the reaction CCHCHO* + O* → CCHCO* + OH* on Ru(0001) by rev-vdW-DF2 → C–H distance in the transition state, breaking bond 1.47 Å, H-O separation at the saddle point for the nascent bond 1.30 Å, absolute value of the transition-state imaginary frequency, frozen slab 1492 cm-1, net Bader charge on the adsorbate in the activated complex -1.64 e, ΔE_ZPE‡ for the forward reaction -0.18 eV
transfer of one H atom from adsorbed C₆H₆ to the Mo(321) surface to leave adsorbed cyclo[CCHCHCHCHCH] by rev-vdW-DF2 → C–H distance in the transition state, breaking bond 1.57 Å, absolute value of the transition-state imaginary frequency, frozen slab 975 cm-1, net Bader charge on the adsorbate in the activated complex -1.43 e, ΔE_ZPE‡ for the forward reaction -0.18 eV
CH₃NC(CH₃)NC* dissociation to CH₂NC(CH₃)NC* + H* at the (111) surface of iridium by rev-vdW-DF2 → C–H distance in the transition state, breaking bond 1.47 Å, absolute value of the transition-state imaginary frequency, frozen slab 737 cm-1, net Bader charge on the adsorbate in the activated complex -0.40 e, ΔE_ZPE‡ for the forward reaction -0.14 eV
reaction (MeCp)* → cyclo[C(CH2)CHCHCHCH]* + H* on Rh(211) by rev-vdW-DF2 → C–H distance in the transition state, breaking bond 1.46 Å, absolute value of the transition-state imaginary frequency, frozen slab 667 cm-1, net Bader charge on the adsorbate in the activated complex -0.14 e, ΔE_ZPE‡ for the forward reaction -0.14 eV